Simulation summary

With TPSS, we obtain for half-Heusler NiMnSb (F-43m) (+1.2% uniaxial strain along [001]) a N(E) within ~0.2 eV of E_F of 0.237 states/eV per atom, an average Fermi velocity of 8.327 10⁵ m/s, a spin polarisation of the electronic states near the Fermi level of 94.80 % and a largest atomic spin magnetic moment of 3.695 Bohr magnetons. When unstrained NiMnSb (half-Heusler, F-43m) is measured, the ordered moment is 3.85 μB (for Mn, spin moment only, XMCD sum rules).